DFT results

| Formula | System | Theory | Remark | Result |
|---|---|---|---|---|
| F(ads) on the Mo (111) facet | weakest-bound F at 9.7 atoms/nm² (5/cell), most stable site, others still adsorbed | rev-vdW-DF2 | - | frequency ν of the softest of the three localized F modes with the host held fixed 116 cm⁻¹; ν_mid(F) (middle of 3 modes, fixed host) 242 cm⁻¹; F vibrational frequency (highest of three modes, frozen lattice) 434 cm⁻¹ |
| an extra F atom in amorphous W64B20N16 | in one cell, at the highest saddle of the easiest endless path, with nearby atoms B 1.95, W 2.01, W 2.10 Å away | r2SCAN | a learned potential made the glass; no mode is imaginary here, as the unstable one also moves the host | frequency of the lowest of three localized F vibrations with the host held fixed 225 cm⁻¹; ν_2 of F (fixed host, ν_1 ≤ ν_2 ≤ ν_3) 294 cm⁻¹; F vibrational frequency (frozen host, highest of three modes) 570 cm⁻¹ |